First-principles data

## gaseous AlH3(NHMe2), name: (dimethylamine)trihydridoaluminium
G0W0@ωB97X-D3(BJ)//ωB97X-D3(BJ) results
remark: not checked against measurements
EB of occupied level 2 (numbered from the HOMO, degenerate levels grouped): 11.6 eV
EB of occupied level 3 (numbered from the HOMO, degenerate levels grouped): 13.7 eV
EB of occupied level 4 (numbered from the HOMO, degenerate levels grouped): 14.5 eV
EB of occupied level 5 (numbered from the HOMO, degenerate levels grouped): 15.2 eV
EB of occupied level 6 (numbered from the HOMO, degenerate levels grouped): 16.5 eV
EB of occupied level 7 (numbered from the HOMO, degenerate levels grouped): 17.3 eV